GGA-PBEsol run on Zr3Ti2Ir3 (P6_3/mcm, No. 193) finished: C33 = 292.0 GPa, C44 = 51.20 GPa, Hill-averaged Poisson ratio = 0.365
GGA-PBEsol run on Zr4PdAu (P4/mmm) finished: C33 = 154.2 GPa, C44 = 72.64 GPa, Hill-averaged Poisson ratio = 0.336, longitudinal acoustic velocity (polycrystalline average) = 4.646 km/s, transverse elastic wave velocity in the polycrystal = 2.308 km/s, Debye characteristic temperature from elastic data = 284.3 K